First-principles data

RPBE on r²SCAN geometries predicts that Li diffusing by the vacancy mechanism in tetragonal TiAl<sub>3</sub> (#139) (substitutional on the Al site, paired with V_Al) (remark: the same calculation in r2SCAN missed its lab check; an upper bound) has an extrinsic diffusion activation energy (fixed vacancy concentration) of 0.87 eV.

DFT-r2SCAN predicts that Cu diffusing by the vacancy mechanism in cubic ZrC (#225) (substitutional on the C site, paired with V_C) (remark: this method missed its lab check) has an extrinsic diffusion activation energy (fixed vacancy concentration) of 2.92 eV.

DFT-r2SCAN predicts that Au diffusing by the vacancy mechanism in cubic TiN (#225) (substitutional on the N site, paired with V_N) (remark: this method missed its lab check) has an extrinsic diffusion activation energy (fixed vacancy concentration) of 3.47 eV.

DFT-r2SCAN predicts that Ti migration by the vacancy mechanism in TaSi2 (P6222) (on Ta's site, paired with a vacancy of Ta) (remark: this method missed its lab check; an upper bound) has an extrinsic diffusion activation energy (fixed vacancy concentration) of 5.68 eV.

PBEsol on r²SCAN geometries gives Ru migration by the vacancy mechanism in NbC (Fm-3m) (on Nb's site, paired with a vacancy of Nb) (remark: the same calculation in r2SCAN missed its lab check; the ideal crystal is unstable in this method) an extrinsic diffusion activation energy (fixed vacancy concentration) of 4.36 eV.

RPBE on r²SCAN geometries gives Ta diffusing by the vacancy mechanism in tetragonal Ti<sub>2</sub>N (#136) (substitutional on the Ti site, paired with V_Ti) (remark: the same calculation in r2SCAN missed its lab check) an extrinsic diffusion activation energy (fixed vacancy concentration) of 2.81 eV.

RPBE on r²SCAN geometries gives Ta diffusing by the vacancy mechanism in tetragonal Mo<sub>2</sub>N (#141) (substitutional on the Mo site, paired with V_Mo) (remark: the same calculation in r2SCAN missed its lab check; the host's order may not be its lowest; the perfect host can distort, which makes this less sure; the ideal crystal is unstable in this method; a lower path may be missing) an extrinsic diffusion activation energy (fixed vacancy concentration) of 2.45 eV.

PBEsol on r²SCAN geometries gives Mo diffusing by the vacancy mechanism in hexagonal Ti<sub>2</sub>AlN (#194) (substitutional on the Al site, paired with V_Al) (remark: the same calculation in r2SCAN missed its lab check) an extrinsic diffusion activation energy (fixed vacancy concentration) of 0.88 eV.

DFT-r2SCAN gives Au diffusing by the vacancy mechanism in tetragonal MoSi<sub>2</sub> (#139) (substitutional on the Mo site, paired with V_Mo) (remark: this method missed its lab check; may not be converged with the cell's size; an upper bound) an extrinsic diffusion activation energy (fixed vacancy concentration) of 5.79 eV.

optB86b-vdW on r²SCAN geometries predicts that In diffusing by the vacancy mechanism in cubic NiAl (#221) (substitutional on the Al site, paired with V_Al) (remark: the same calculation in r2SCAN missed its lab check; an upper bound) has an extrinsic diffusion activation energy (fixed vacancy concentration) of 1.62 eV.

DFT-r2SCAN gives W diffusing by the vacancy mechanism in orthorhombic Mo<sub>2</sub>C (#60) (substituting for Mo, with an Mo vacancy partner, cell setting a < c < b) (remark: this method missed its lab check) an extrinsic diffusion activation energy (fixed vacancy concentration) of 2.65 eV.

optB86b-vdW on r²SCAN geometries gives Sn diffusing by the vacancy mechanism in cubic RuAl (#221) (substitutional on the Al site, paired with V_Al) (remark: the same calculation in r2SCAN missed its lab check; a structure wasn't relaxed in its final electronic state; the vacancy wasn't relaxed in its final electronic state) an extrinsic diffusion activation energy (fixed vacancy concentration) of 2.82 eV.

DFT-r2SCAN gives Sn diffusing by the vacancy mechanism in orthorhombic TiSi<sub>2</sub> (#70) (occupying the Si lattice site, associated with a missing Si atom, lattice constants in the order c > b > a) (remark: this method missed its lab check) an extrinsic diffusion activation energy (fixed vacancy concentration) of 0.44 eV.

DFT-r2SCAN predicts that Ru diffusing by the vacancy mechanism in hexagonal V<sub>2</sub>AlC (#194) (substitutional on the Al site, paired with V_Al) (remark: this method missed its lab check) has an extrinsic diffusion activation energy (fixed vacancy concentration) of 1.17 eV.

optB86b-vdW on r²SCAN geometries gives Si migration by the vacancy mechanism in ZrN (Fm-3m) (on Zr's site, paired with a vacancy of Zr) (remark: the same calculation in r2SCAN missed its lab check) an extrinsic diffusion activation energy (fixed vacancy concentration) of 3.63 eV.

DFT-r2SCAN predicts that Si diffusing by the vacancy mechanism in hexagonal TiB<sub>2</sub> (#191) (substitutional on the Ti site, paired with V_Ti) (remark: this method missed its lab check; may not be converged with the cell's size; an upper bound) has an extrinsic diffusion activation energy (fixed vacancy concentration) of 4.10 eV.

PBEsol on r²SCAN geometries gives Cu diffusing by the vacancy mechanism in hexagonal TaN (#187) (substitutional on the Ta site, paired with V_Ta) (remark: the same calculation in r2SCAN missed its lab check) an extrinsic diffusion activation energy (fixed vacancy concentration) of 2.54 eV.

RPBE on r²SCAN geometries gives Cu migration by the vacancy mechanism in WC (P-6m2) (on C's site, paired with a vacancy of C) (remark: the same calculation in r2SCAN missed its lab check) an extrinsic diffusion activation energy (fixed vacancy concentration) of 2.17 eV.

RPBE on r²SCAN geometries predicts that Mn diffusing by the vacancy mechanism in tetragonal CuAl<sub>2</sub> (#140) (substitutional on the Al site, paired with V_Al) (remark: the same calculation in r2SCAN missed its lab check; an upper bound) has an extrinsic diffusion activation energy (fixed vacancy concentration) of 0.55 eV.

PBEsol on r²SCAN geometries predicts that Ru diffusing by the vacancy mechanism in hexagonal Ti<sub>5</sub>Si<sub>3</sub> (#193) (substitutional on the Ti site, paired with V_Ti) (remark: the same calculation in r2SCAN missed its lab check) has an extrinsic diffusion activation energy (fixed vacancy concentration) of 2.87 eV.

RPBE on r²SCAN geometries predicts that Ru diffusing by the vacancy mechanism in tetragonal Ta<sub>4</sub>N<sub>3</sub> (#139) (ordered alloy, substitutional on the Ta site, paired with a Ta vacancy) (remark: the same calculation in r2SCAN missed its lab check) has an extrinsic diffusion activation energy (fixed vacancy concentration) of 3.33 eV.

DFT-r2SCAN predicts that Ag diffusing by the vacancy mechanism in tetragonal WSi<sub>2</sub> (#139) (substitutional on the W site, paired with V_W) (remark: this method missed its lab check; may not be converged with the cell's size; an upper bound) has an extrinsic diffusion activation energy (fixed vacancy concentration) of 6.74 eV.

optB86b-vdW on r²SCAN geometries gives Nb migration by the vacancy mechanism in Al3Sc (Pm-3m) (on Al's site, paired with a vacancy of Al) (remark: the same calculation in r2SCAN missed its lab check; sensitive to the numerical settings) an extrinsic diffusion activation energy (fixed vacancy concentration) of 1.18 eV.

RPBE on r²SCAN geometries predicts that Co diffusing by the vacancy mechanism in hexagonal MoC (#187) (substitutional on the C site, paired with V_C) (remark: the same calculation in r2SCAN missed its lab check) has an extrinsic diffusion activation energy (fixed vacancy concentration) of 1.59 eV.

RPBE on r²SCAN geometries gives Ni diffusing by the vacancy mechanism in orthorhombic MoN (#62) (on the Mo site, paired with a V_Mo, axes b < c < a) (remark: the same calculation in r2SCAN missed its lab check; the perfect host can distort, which makes this less sure) an extrinsic diffusion activation energy (fixed vacancy concentration) of 1.86 eV.

DFT-r2SCAN predicts that Na diffusing by the vacancy mechanism in orthorhombic NiSi (#62) (replacing silicon, paired with a silicon vacancy, b the shortest and c the longest axis) (remark: this method missed its lab check) has an extrinsic diffusion activation energy (fixed vacancy concentration) of 1.47 eV.

optB86b-vdW on r²SCAN geometries gives Si diffusing by the vacancy mechanism in trigonal Ta<sub>2</sub>C (#164) (substitutional on the Ta site, paired with V_Ta) (remark: the same calculation in r2SCAN missed its lab check) an extrinsic diffusion activation energy (fixed vacancy concentration) of 2.49 eV.

optB86b-vdW on r²SCAN geometries gives Au diffusing by the vacancy mechanism in cubic TaC (#225) (substitutional on the C site, paired with V_C) (remark: the same calculation in r2SCAN missed its lab check) an extrinsic diffusion activation energy (fixed vacancy concentration) of 3.39 eV.

RPBE on r²SCAN geometries gives W diffusing by the vacancy mechanism in trigonal V<sub>2</sub>N (#162) (on the V sublattice, in a pair with one V vacancy) (remark: the same calculation in r2SCAN missed its lab check; a lower path may be missing) an extrinsic diffusion activation energy (fixed vacancy concentration) of 3.07 eV.

PBEsol on r²SCAN geometries predicts that Co diffusing by the vacancy mechanism in cubic HfN (#225) (substitutional on the Hf site, paired with V_Hf) (remark: the same calculation in r2SCAN missed its lab check) has an extrinsic diffusion activation energy (fixed vacancy concentration) of 3.01 eV.

optB86b-vdW on r²SCAN geometries gives Co diffusing by the vacancy mechanism in hexagonal VN (#187) (on the V sublattice, in a pair with one V vacancy) (remark: the same calculation in r2SCAN missed its lab check) an extrinsic diffusion activation energy (fixed vacancy concentration) of 2.02 eV.

RPBE on r²SCAN geometries gives Co diffusing by the vacancy mechanism in cubic TiC (#225) (substitutional on the Ti site, paired with V_Ti) (remark: the same calculation in r2SCAN missed its lab check; an upper bound; a lower path may be missing) an extrinsic diffusion activation energy (fixed vacancy concentration) of 4.58 eV.